Calculated properties

non-crystalline InGaZnO₄ formed by cooling at 3 kelvin per picosecond, In atom (with a share of the trapped electrons; neighbours O at 2.05, 2.20 and 2.29 Å; H at 1.79 Å; nearest metal In at 2.85 Å; 1.79 Å from the defect) at an O vacancy holding one H (charge -1; as H on metal; the missing O was bonded to 3 In; nearest metals In at 1.9 Å, In at 1.9 Å, In at 2.0 Å, Zn at 2.9 Å and Ga at 3.5 Å) by LAK ΔSCF on r2SCAN geometries (remark: not checked against measurements; a learned potential made the glass; metals trap two of the electrons, and in HSE06 such forms are almost never as stable as charge +1; includes a lasting rearrangement of the glass; without the cell's charged background, about 0.2 eV higher per unit of positive charge) => In 3d core-level binding energy shift relative to the In average in the defect-free film -0.28 eV
amorphous phase of In-Ga-Zn-O with 2:1:2 cation stoichiometry, In atom (neighbours O at 2.10, 2.12, 2.13, 2.14 and 2.18 Å; nearest metal Zn at 2.97 Å; 2.17 Å from the defect) at an O vacancy (charge +2; the missing O was bonded to 3 In; nearest metals In at 2.2 Å, In at 2.9 Å, In at 3.0 Å, Zn at 3.1 Å and Ga at 3.6 Å) by r2SCAN ΔSCF (remark: not checked against measurements; a learned potential made the glass; without the cell's charged background, about 0.2 eV higher per unit of positive charge) => In 3d core-level binding energy shift relative to the In average in the defect-free film 0.44 eV
amorphous phase of In-Ga-Zn-O with 5:1:3 cation stoichiometry, In atom (with a share of the trapped electrons; neighbours O at 2.26, 2.32, 2.47 and 2.51 Å; nearest metal Ga at 3.12 Å; 3.08 Å from the defect) at interstitial H (charge -1; as a hydroxyl; nearest metals Zn at 2.4 Å, In at 2.5 Å, In at 2.6 Å, In at 2.9 Å and In at 3.1 Å) by r2SCAN ΔSCF (remark: not checked against measurements; a learned potential made the glass; it may ionize in a larger cell; metals trap two of the electrons, and in HSE06 such forms are almost never as stable as charge +1; includes a lasting rearrangement of the glass; without the cell's charged background, about 0.2 eV higher per unit of positive charge) => In 3d core-level binding energy shift relative to the In average in the defect-free film -0.45 eV
amorphous phase of In-Ga-Zn-O with 4:2:3 cation stoichiometry, In atom (with a share of the trapped electrons; neighbours O at 2.09, 2.19, 2.26 and 2.32 Å; nearest metal Ga at 2.65 Å; 1.73 Å from the defect) at an O vacancy (charge 0; the missing O was bonded to 1 In and 2 Ga; nearest metals Ga at 1.5 Å, In at 1.7 Å, Ga at 2.9 Å, In at 3.0 Å and Zn at 3.2 Å) by LAK ΔSCF on r2SCAN geometries (remark: not checked against measurements; a learned potential made the glass) => In 3d core-level binding energy shift relative to the In average in the defect-free film -0.41 eV
a-HfO₂/a-InGaZnO₄ stack, In atom (bonded to 5 O at 2.07 to 2.28 Å; 5.5 Å into the amorphous InGaZnO4 from the interface) in a stack by r2SCAN ΔSCF on HSE06 geometries (remark: atoms' shifts narrowly missed their lab check; one small model of the interface) => In 3d binding energy shift relative to the average inside the amorphous InGaZnO₄ 0.05 eV
amorphous phase of In-Ga-Zn-O with 2:1:1 cation stoichiometry, In atom (neighbours O at 2.05, 2.07, 2.11 and 2.31 Å; H at 1.88 Å; nearest metal Ga at 3.12 Å; 1.88 Å from the defect) at an O vacancy holding one H (charge +1; as H on metal; the missing O was bonded to 4 In; nearest metals In at 2.0 Å, In at 2.3 Å, In at 2.5 Å, In at 2.7 Å and In at 3.6 Å) by HSE06 ΔSCF on r2SCAN geometries (remark: not checked against measurements; a learned potential made the glass; without the cell's charged background, about 0.2 eV higher per unit of positive charge) => In 3d core-level binding energy shift relative to the In average in the defect-free film 0.14 eV
a-In₂O₃, In atom (with a share of the trapped electrons; neighbours O at 2.10, 2.11, 2.21 and 2.32 Å; nearest metal In at 2.96 Å; 1.51 Å from the defect) at an O vacancy (charge 0; the missing O was bonded to 3 In; nearest metals In at 1.5 Å, In at 2.0 Å, In at 2.3 Å, In at 3.4 Å and In at 3.6 Å) by r2SCAN ΔSCF (remark: not checked against measurements; a learned potential made the glass; it may ionize in a larger cell) => In 3d core-level binding energy shift relative to the In average in the defect-free film -0.51 eV
amorphous InZnO_x (In/Zn = 5/1), In atom (neighbours O at 2.12, 2.16, 2.18, 2.19, 2.22 and 2.26 Å; nearest metal In at 2.98 Å), defect-free quenched configuration #1 by LAK ΔSCF on r2SCAN geometries (remark: not checked against measurements; a learned potential made the glass) => In 3d core-level binding energy shift relative to the In average in the defect-free film 0.02 eV
amorphous phase of In-Ga-Zn-O with 10:1:1 cation stoichiometry, In atom (neighbours O at 2.01, 2.10, 2.11 and 2.20 Å; H at 1.99 Å; nearest metal In at 3.06 Å; 1.99 Å from the defect) at an O vacancy holding two H (charge +2; as one H on metal and a hydroxyl; the missing O was bonded to 4 In; nearest metals In at 2.1 Å, In at 2.2 Å, In at 2.3 Å, In at 2.3 Å and In at 3.4 Å) by HSE06 ΔSCF on r2SCAN geometries (remark: not checked against measurements; a learned potential made the glass; without the cell's charged background, about 0.2 eV higher per unit of positive charge) => In 3d core-level binding energy shift relative to the In average in the defect-free film 0.25 eV
amorphous phase of In-Ga-Zn-O with 3:2:1 cation stoichiometry, In atom (with a share of the trapped electrons; neighbours O at 2.13, 2.17 and 2.18 Å; nearest metal In at 2.87 Å; 2.81 Å from the defect) at interstitial H (charge -1; as a hydroxyl; nearest metals Zn at 2.5 Å, Ga at 2.5 Å, In at 2.7 Å, In at 2.8 Å and Ga at 3.0 Å) by HSE06 ΔSCF on r2SCAN geometries (remark: not checked against measurements; a learned potential made the glass; metals trap two of the electrons, and in HSE06 such forms are almost never as stable as charge +1; without the cell's charged background, about 0.2 eV higher per unit of positive charge) => In 3d core-level binding energy shift relative to the In average in the defect-free film -0.10 eV
amorphous InGaO_x (In/Ga = 2/1), In atom (neighbours O at 2.05, 2.08, 2.15, 2.17 and 2.25 Å; nearest metal Ga at 3.01 Å; 2.56 Å from the defect) at interstitial H (charge +1; as a hydroxyl; nearest metals In at 2.5 Å, In at 2.6 Å, Ga at 2.6 Å, In at 2.6 Å and In at 2.7 Å) by HSE06 ΔSCF on r2SCAN geometries (remark: not checked against measurements; a learned potential made the glass; without the cell's charged background, about 0.2 eV higher per unit of positive charge) => In 3d core-level binding energy shift relative to the In average in the defect-free film 0.36 eV
zinc-blende indium phosphide (#216), S-for-P substitution (SP), charge +1, atom: In with 3 P at 2.54 Å and 1 S at 2.65 Å, 2.6 Å from the defect by r2SCAN ΔSCF (remark: such values missed their lab check, which had only other elements; one k-point can split like atoms by about 0.3 eV) => In 3d XPS chemical shift relative to the defect-free host 0.58 eV, initial-state In 3d binding-energy shift with respect to the pristine crystal 0.52 eV, screening contribution to the In 3d binding-energy shift with respect to the pristine crystal 0.06 eV
amorphous InGaO_x (In/Ga = 1/1), In atom (with a share of the trapped electrons; neighbours O at 2.13, 2.14, 2.16, 2.31 and 2.61 Å; nearest metal In at 2.96 Å; 3.09 Å from the defect) at interstitial H (charge -1; as a hydroxyl; nearest metals In at 2.4 Å, In at 2.5 Å, Ga at 2.8 Å, In at 2.9 Å and In at 3.0 Å) by r2SCAN ΔSCF (remark: not checked against measurements; a learned potential made the glass; it may ionize in a larger cell; metals trap two of the electrons, and in HSE06 such forms are almost never as stable as charge +1; includes a lasting rearrangement of the glass; without the cell's charged background, about 0.2 eV higher per unit of positive charge) => In 3d core-level binding energy shift relative to the In average in the defect-free film -0.65 eV
amorphous phase of In-Ga-Zn-O with 1:2:1 cation stoichiometry, In atom (neighbours O at 2.03, 2.12, 2.14, 2.16, 2.26 and 2.59 Å; nearest metal Ga at 3.24 Å; 2.59 Å from the defect) at interstitial H (charge +1; as a hydroxyl; nearest metals In at 2.5 Å, Ga at 2.5 Å, In at 2.6 Å, Ga at 3.0 Å and Ga at 3.0 Å) by LAK ΔSCF on r2SCAN geometries (remark: not checked against measurements; a learned potential made the glass; includes a lasting rearrangement of the glass; without the cell's charged background, about 0.2 eV higher per unit of positive charge) => In 3d core-level binding energy shift relative to the In average in the defect-free film 0.08 eV
amorphous phase of In-Ga-Zn-O with 5:1:6 cation stoichiometry, In atom (neighbours O at 2.03, 2.09, 2.10, 2.16 and 2.37 Å; nearest metal In at 3.09 Å; 2.66 Å from the defect) at interstitial H (charge +1; as a hydroxyl; nearest metals In at 2.6 Å, In at 2.6 Å, In at 2.7 Å, In at 2.8 Å and Zn at 3.5 Å) by LAK ΔSCF on r2SCAN geometries (remark: not checked against measurements; a learned potential made the glass; includes a lasting rearrangement of the glass; without the cell's charged background, about 0.2 eV higher per unit of positive charge) => In 3d core-level binding energy shift relative to the In average in the defect-free film 0.26 eV
amorphous In-Ga oxide (In:Ga = 3:1), In atom (neighbours O at 2.12, 2.15, 2.15, 2.27 and 2.38 Å; H at 1.80 Å; nearest metal In at 3.30 Å; 1.8 Å from the defect) at interstitial H (charge -1; as H on metal; nearest metals In at 1.8 Å, In at 1.9 Å, Ga at 2.8 Å, Ga at 3.2 Å and In at 3.5 Å) by HSE06 ΔSCF on r2SCAN geometries (remark: not checked against measurements; a learned potential made the glass; usually not the lowest form at this charge; without the cell's charged background, about 0.2 eV higher per unit of positive charge) => In 3d core-level binding energy shift relative to the In average in the defect-free film -0.22 eV
HfO₂ on InAs(001) with In termination, In atom (bonded to 4 As at 2.64 to 2.66 Å; 6.6 Å into the InAs from the interface) in a stack by PBEsol ΔSCF on HSE06 geometries (remark: atoms' shifts narrowly missed their lab check; one small model of the interface) => ΔBE(In 3d) vs. the InAs interior mean 0.02 eV, In 3d XPS shift (initial-state part, referenced to the average peak position inside the InAs) 0.02 eV, core-hole screening contribution to the In 3d shift with respect to the average line in the interior of the InAs 0.00 eV
amorphous phase of In-Ga-Zn-O with 3:1:2 cation stoichiometry, In atom (neighbours O at 2.05, 2.06, 2.19, 2.30 and 2.32 Å; nearest metal Zn at 2.94 Å), defect-free quenched configuration #1 by HSE06 ΔSCF on r2SCAN geometries (remark: not checked against measurements; a learned potential made the glass) => In 3d core-level binding energy shift relative to the In average in the defect-free film 0.29 eV
amorphous phase of In-Ga-Zn-O with 3:1:1 cation stoichiometry, In atom (neighbours O at 2.13, 2.14, 2.17, 2.19, 2.29 and 2.37 Å; nearest metal In at 3.32 Å; 3.05 Å from the defect) at interstitial H (charge +1; as a hydroxyl; nearest metals Zn at 2.5 Å, In at 2.7 Å, Zn at 2.7 Å, In at 2.8 Å and Zn at 2.8 Å) by r2SCAN ΔSCF (remark: not checked against measurements; a learned potential made the glass; without the cell's charged background, about 0.2 eV higher per unit of positive charge) => In 3d core-level binding energy shift relative to the In average in the defect-free film 0.10 eV
amorphous phase of In-Ga-Zn-O with 1:3:2 cation stoichiometry, In atom (neighbours O at 2.08, 2.10, 2.11, 2.16, 2.25 and 2.28 Å; nearest metal In at 3.08 Å), defect-free quenched configuration #3 by r2SCAN ΔSCF (remark: not checked against measurements; a learned potential made the glass) => In 3d core-level binding energy shift relative to the In average in the defect-free film -0.51 eV
amorphous phase of In-Ga-Zn-O with 1:1:4 cation stoichiometry, In atom (neighbours O at 2.16, 2.18, 2.21, 2.26, 2.35 and 2.39 Å; nearest metal Ga at 3.12 Å; 2.72 Å from the defect) at interstitial H (charge +1; as a hydroxyl; nearest metals Zn at 2.5 Å, Zn at 2.5 Å, In at 2.6 Å, Zn at 2.7 Å and In at 2.7 Å) by HSE06 ΔSCF on r2SCAN geometries (remark: not checked against measurements; a learned potential made the glass; includes a lasting rearrangement of the glass; without the cell's charged background, about 0.2 eV higher per unit of positive charge) => In 3d core-level binding energy shift relative to the In average in the defect-free film 0.71 eV
diamond cubic silicon (#227), S–In complex (SSi–InSi), charge +1, atom: In with 3 Si at 2.51 Å and 1 S at 2.73 Å, part of the defect by r2SCAN ΔSCF (remark: such values missed their lab check, which had only other elements; one k-point can split like atoms by about 0.3 eV) => In 3d core-level binding energy shift relative to substitutional In on the Si site in charge state -1 1.30 eV, initial-state term of ΔEB(In 3d) (reference: In on the Si site, defect charge -1) 1.13 eV, final-state contribution to the In 3d core-level shift relative to In on the Si site in charge state -1 0.17 eV